Simulation summary

We ran DFT (LDA) on Zn₂Hg₃CdTe₆ (space group No. 156) (remark: doubtful: it includes the strain energy of another functional's geometry) and found that its E_f is -0.19 eV atom⁻¹. We ran MACE-MPA-0 (machine-learned potential) on Na6Te5O (space group P31m) and found that its E_f is -0.83 eV atom⁻¹. When ZrVMoSi6 (space group P2) is calculated with DFT-PBE, the E_f is -0.44 eV atom⁻¹. We ran DFT-PBEsol on PtBaP (space group No. 198) and found that its E_f is -1.11 eV atom⁻¹. We ran DFT-PBEsol on ordered Cd₀.₅Zn₀.₅SnO₃ (space group No. 146) and found that its E_f is -1.56 eV atom⁻¹. When InBPAs (space group No. 160) is calculated with DFT (LDA), the E_f is 0.11 eV atom⁻¹. We ran DFT-PBE on WZrLi₂O₆ (space group No. 146) and found that its E_f is -2.55 eV atom⁻¹. We ran DFT-PBEsol on ordered Zr₀.₂₅Ti₀.₇₅O₂ (space group No. 65) (remark: doubtful: it includes the strain energy of another functional's geometry) and found that its E_f is -3.16 eV atom⁻¹. We ran DFT (LDA) on AlGa₂N₃ (space group No. 146) (remark: doubtful: it includes the strain energy of another functional's geometry) and found that its E_f is -1.03 eV atom⁻¹. We ran DFT-PBE on Ni₂CoMo (space group No. 216) (remark: doubtful: it includes the strain energy of another functional's geometry) and found that its E_f is 0.10 eV atom⁻¹. When ZrTi₂PbS₆ (space group No. 123) is calculated with DFT-r2SCAN (remark: doubtful: it includes the strain energy of another functional's geometry), the E_f is -0.92 eV atom⁻¹. We ran r²SCAN+rVV10 on ScAs₂S₄I (space group No. 123) (remark: doubtful: it includes the strain energy of another functional's geometry) and found that its E_f is -0.61 eV atom⁻¹. We ran r²SCAN+rVV10 on Sr₂GeMnO₆ (space group No. 164) (remark: not the ground state; doubtful: it includes the strain energy of another functional's geometry) and found that its E_f is -2.52 eV atom⁻¹. We ran DFT-r2SCAN on ZrTi2CrC4 (space group C2/m) (remark: doubtful: it includes the strain energy of another functional's geometry) and found that its E_f is -0.66 eV atom⁻¹. When Ba3ZrNb2O9 (space group P4/mmm) is calculated with DFT-PBEsol, the E_f is -3.14 eV atom⁻¹. We ran r²SCAN+D3(BJ)-ATM on MoNaSO (space group No. 160) and found that its E_f is -1.29 eV atom⁻¹. When CuCo (space group R-3m) is calculated with vdW-DF-cx (remark: doubtful: it includes the strain energy of another functional's geometry), the E_f is 0.14 eV atom⁻¹. We ran DFT (LDA) on GeZrCSn (space group No. 156) (remark: doubtful: it includes the strain energy of another functional's geometry) and found that its E_f is 0.42 eV atom⁻¹. We ran PET-OMat-S (machine-learned potential) on PdCo₃Fe₄ (space group No. 65) and found that its E_f is -0.01 eV atom⁻¹. We ran MACE-MPA-0 (machine-learned potential) on ordered GaP₀.₅As₀.₅ (space group No. 216) and found that its E_f is -0.39 eV atom⁻¹. We ran MACE-MPA-0 (machine-learned potential) on Ru₃Pd₃GeSi₂ (space group No. 174) and found that its E_f is -0.41 eV atom⁻¹. When Cd₃Ni₃Se₄ (space group No. 6) is calculated with PET-OMat-S (machine-learned potential), the E_f is -0.21 eV atom⁻¹. We ran PBE+D3(BJ) on MgSiN₂ (space group No. 156) and found that its E_f is -1.05 eV atom⁻¹. When ordered Sc₀.₅In₀.₅N (space group No. 6) is calculated with DFT-PBE (remark: doubtful: it includes the strain energy of another functional's geometry), the E_f is -0.76 eV atom⁻¹.